Calculated properties

When VFeF6 (space group R-3) ((0001) plane strained biaxially by -2%) is calculated with MS-PBEl, the density of states within about 0.2 eV of the Fermi level is 0.663 states/eV per atom, the spin polarisation near the Fermi level is -100 % and the largest spin moment on one atom is 4.076 μB. We ran MS-PBEl on Zr2NbN (space group P63/mmc) and found that its density of states within about 0.2 eV of the Fermi level is 0.906 states/eV per atom. When YRuZn (space group P-6m2) is calculated with HSE, the density of states within about 0.2 eV of the Fermi level is 0.286 states/eV per atom and the mean Fermi velocity is 6.866 10⁵ m/s. We ran HSE on TaSn2S2Se4 (space group P3m1) and found that its density of states within about 0.2 eV of the Fermi level is 0.244 states/eV per atom. When NbTiZnIn (space group P4mm) is calculated with GGA-PBEsol, the density of states within about 0.2 eV of the Fermi level is 0.660 states/eV per atom, the mean Fermi velocity is 3.343 10⁵ m/s, the shear modulus (Hill average) is 64.42 GPa, the Young's modulus (Hill average) is 166.3 GPa, the elastic constant C11 is 228.2 GPa and the elastic constant C12 is 82.42 GPa. When NaTiSe2 (space group I-4m2) is calculated with SCAN+rVV10, the density of states within about 0.2 eV of the Fermi level is 0.439 states/eV per atom, the mean Fermi velocity is 1.902 10⁵ m/s, the spin polarisation near the Fermi level is 99.50 % and the largest spin moment on one atom is 0.905 μB. When SrZnAgSn2 (space group I-4m2) is calculated with HSE, the density of states within about 0.2 eV of the Fermi level is 0.195 states/eV per atom. We ran GGA-PBEsol on Nb2GaC MAX phase (space group P63/mmc) (-1.2% biaxial strain in the (11-20) plane) and found that its density of states within about 0.2 eV of the Fermi level is 0.426 states/eV per atom, its energy relative to the unstrained cell is 4.743 meV/atom and its mean in-plane stress, positive in tension is -4.572 GPa.